Computed values

MgCoSiO4 (Pnma) / r²SCAN+U / E$_f$ -2.6 eV per atom
ordered GeSe$_{0.5}$S$_{0.5}$ (Pmc2$_1$) / r²SCAN+rVV10 / magnetic moment 0.0 Bohr magnetons per atom